First-principles data

Formula; Case; Method; Remark; Fraction of reflected electrons with conserved in-plane wavevector; Interband reflection fraction for electrons
bcc molybdenum with its (211) face coated by a thin layer of melt-quenched SiO2; layer of 39 atoms per nm², mean of 2 samples, 146 Å² surface cell; DFT-r2SCAN; "not checked against measurements; a learned potential made the layer"; 0.41; 0.42
F/NiAl(110), CsCl-type substrate, one adsorbed F atom per cell; 93 Å² surface cell; DFT-r2SCAN; not checked against measurements; 0.92; 0.05
rough fcc Cu(110) surface with 0.25 monolayer of self-adatoms randomly distributed over lattice sites; mean of 2 samples, 108 Å² surface cell; DFT-r2SCAN; not checked against measurements; 0.67; 0.00
fcc Al(111) with 3.6 × 10¹⁴ O atoms/cm², randomly deposited and annealed; mean of 2 samples, 111 Å² surface cell; DFT-r2SCAN; "not checked against measurements; the samples are probably one ordered structure"; 0.56; 0.10
ruthenium (10-11) surface (hcp) with one chlorine adatom in each surface cell; cut with its top layer 0.34 Å above the next, 105 Å² surface cell; DFT-r2SCAN; not checked against measurements; 0.80; 0.56
fcc Ir(111) roughened by 0.5 monolayer of its own atoms on random lattice sites; mean of 2 samples, 102 Å² surface cell; DFT-r2SCAN; not checked against measurements; 0.22; 0.52
F/NiSi(010), MnP-type substrate, one adsorbed F atom per cell; 114 Å² surface cell; DFT-r2SCAN; not checked against measurements; 0.79; 0.32
Si-terminated fluorite CoSi2(111) roughened by 0.25 monolayer of its own atoms on random lattice sites; mean of 2 samples, cut with its top layer 0.77 Å above the next (Co) layer, 147 Å² surface cell; DFT-r2SCAN; not checked against measurements; 0.32; 0.54
fcc Rh(111) surface with one Ti adatom per surface cell; 100 Å² surface cell; DFT-r2SCAN; not checked against measurements; 0.66; 0.39
D019 Al3Y(0001) under a thin melt-quenched TiN layer; layer of 44 atoms per nm², mean of 2 samples, 137 Å² surface cell; DFT-r2SCAN; "not checked against measurements; a learned potential made the layer; so thin a layer can crystallize, which makes the result depend on the cell"; 0.47; 0.42
bcc-W(110) + 1 H adatom/cell; 114 Å² surface cell; DFT-r2SCAN; not checked against measurements; 0.93; 0.07
thin melt-quenched Ta film on fcc Al(111); layer of 29 atoms per nm², mean of 2 samples, 111 Å² surface cell; DFT-r2SCAN; "not checked against measurements; a learned potential made the layer; so thin a layer can crystallize, which makes the result depend on the cell"; 0.19; 0.12
Al-terminated θ-CuAl2(110) with 16.0 O atoms per nm², deposited at random and annealed; mean of 2 samples, cut with its top layer 1.35 Å above the next (Al) layer, termination variant 1, 163 Å² surface cell; DFT-r2SCAN; not checked against measurements; 0.46; 0.38
CsCl-type IrAl(110) surface with a 0.75 ML homoepitaxial adlayer of randomly occupied lattice sites; mean of 2 samples, 101 Å² surface cell; DFT-r2SCAN; "not checked against measurements; a wider cell would probably scatter more"; 0.77; 0.12
H/RuAl(110), CsCl-type substrate, one adsorbed H atom per cell; 101 Å² surface cell; DFT-r2SCAN; not checked against measurements; 0.92; 0.31
face-centered cubic Al(111) coated with a thin melt-quenched SiO2 film; layer of 38 atoms per nm², mean of 2 samples, 111 Å² surface cell; DFT-r2SCAN; "not checked against measurements; a learned potential made the layer"; 0.28; 0.10
C54 TiSi2(001) with one adsorbed Si atom per cell; 157 Å² surface cell, with a the shortest axis and c the longest; DFT-r2SCAN; "not checked against measurements; the bare face reconstructs in this cell"; 0.63; 0.34